Calculated properties

* stepped Rh(211) with one Rh atom at a depth of 0.7 Å replaced by Mg: rev-vdW-DF2 signed vertical distance of Mg above the clean slab's top atoms -0.31 Å, shift of Mg from its lattice site 0.43 Å, nearest Mg–Rh separation 2.70 Å, Bader charge of the magnesium atom 1.46 e, maximum relaxation distance of any host atom 0.06 Å
* H/CoSi2(111) (adatom, Si-terminated surface, preadsorbed Co at 5.4 nm⁻²), slab area 1.12 × 10⁻¹⁴ cm² per cell: RPBE//rev-vdW-DF2 (remark: the same calculation in rev-vdW-DF2 missed its lab check on clean surfaces) ΔE_form, H2(g) reference -0.14 eV, adsorption energy difference from the bare surface (positive if weaker) 0.13 eV
* non-crystalline InGaZnO4 carrying 6.9 OH per nm² of surface, N atom (in C8H23N2Si; bonded to 2 C and Si, and to Ga of the surface) of reacted SiH2(NEt2)2 (turned into C8H23N2Si (with H from the slab, on Ga and O)), adsorbed at an areal density of 0.43/nm²: PBEsol ΔSCF on r2SCAN+rVV10 geometries (remark: its lab check passed, but had no case like this; one small patch, and a learned potential made the glass; the surface is metastable, as it has a lower form; other products may be lower) binding energy Eb of the nitrogen 1s level with respect to the vacuum level of the surface without adsorbates (calibrated to one measured line) 403.81 eV
* WN (Pm-3m, no. 221), S interstitial migration, resting state: S_N + kicked-out N: r2SCAN (remark: not checked against measurements; the lowest interstitial has a host atom off its site, which may take a high barrier to reach; in the undisturbed crystal it would dissolve less, bind to vacancies more strongly and perhaps move faster; a lower path may have been missed) migration energy for three-dimensional diffusion excluding zero-point energy 4.83 eV, ZPE-corrected migration barrier for 3D diffusion 4.81 eV
* rutile SnO2 (P42/mnm), Hg on Sn's site, net spin 2 μB at charge 0 and 1 μB at charge -1: r2SCAN + one-dimensional multiphonon theory with HSE06 coupling (remark: from an extrapolated curve; depends on where the coupling is taken; such values missed their lab check badly, and real capture can be far faster) direct multiphonon electron capture cross-section at room temperature, charge state 0 2.3e-15 cm²
* H interstitial in amorphous In-Ga-Sn-O (In:Ga:Sn = 4:1:1), structure 4, 155 atoms per cell: DD-PBE0 + transition-state theory with r2SCAN prefactors (remark: a learned potential made the glass; the activation energy is too high, to judge by measurements on In-Ga-Zn oxides) Arrhenius activation energy of the defect diffusivity (q = +1, 100–400 °C) 1.50 eV, lg(D0 / cm² s⁻¹), charge state +1, Arrhenius fit over 100–400 °C -0.7
* 2H-MoTe2, point defect Ir_Mo: DD-RSH-CAM (remark: spin-orbit coupling matters here, and is left out; less sure for a partly filled d or f shell) transition level ε(+1/0) measured from the VBM 0.33 eV, transition level ε(+1/0) measured down from the CBM 0.81 eV, transition level ε(0/-1) measured from the VBM 0.74 eV, transition level ε(0/-1) measured down from the CBM 0.40 eV
* (101)-oriented α-cristobalite SiO2 with a single-silanol surface concentration of 4.9 × 10¹⁴ cm⁻², C atom (in C5HCuF6O2; bonded to H and 2 C) of the adsorbed product of the step O-H* + Cu(hfac)2 → O-Cu(hfac)* + Hhfac, adsorbed at an areal density of 0.61/nm²: r2SCAN ΔSCF on r2SCAN+rVV10 geometries (remark: its lab check passed, but had no case like this; the product may have lower forms) binding energy Eb of the carbon 1s level with respect to the vacuum level of the surface without adsorbates (calibrated to one measured line) 291.14 eV
* IrO2 (P4_2/mnm, no. 136), point defect Mg_Ir, rich limits from the elemental reference phases or the onset of spontaneous vacancy formation, neglecting secondary compound phases: RPBE on r2SCAN geometries (remark: not checked against measurements) Mg impurity formation energy in the Ir-rich limit, referenced to bulk Mg -4.15 eV, Mg impurity formation energy in the O-rich limit, referenced to bulk Mg -5.98 eV
* reaction Ru(PhEt)(chd)* → Ru(cyclo[CH2CHCHCHCHCH])(PhEt)* + H* on Ru(0001) precovered with 7.5 CO per nm², 1.59 nm² cell, PhEt: ethylbenzene, chd: 1,3-cyclohexadiene: r2SCAN+rVV10//rev-vdW-DF2 (remark: the same calculation in rev-vdW-DF2 missed its lab check on clean surfaces' barriers; any barrier to entering the layer is left out) transition-state energy relative to the gas-phase reactant -1.56 eV
* unfunctionalized (10-10) face of ZnO in the wurtzite structure, surface Zn atom (bonded to 3 O, and to N of the adsorbate; 0.1 Å above the adsorbate-free surface's top heavy atom) beside the adsorbed product of the step SiH3* → SiH2* + H* (earlier: SiH3(NiPr2) dissociates at its bond to NiPr2), adsorbed at an areal density of 0.75/nm²: r2SCAN ΔSCF on r2SCAN+rVV10 geometries (remark: its lab check passed, but had no case like this; its calibration, in a metal, may not carry over; the product may have lower forms) binding energy Eb of the zinc 2p3/2 level with respect to the vacuum level of the surface without adsorbates (calibrated to one measured line) 1025.98 eV
* gaseous AlMe2(dmp), name: (3-dimethylaminopropyl)dimethylaluminium: binary-encounter-Bethe (BEB) theory on G0W0 levels//ωB97X-D3(BJ) (remark: not checked against measurements) electron kinetic energy at the ionisation cross-section peak (E_peak) 70 eV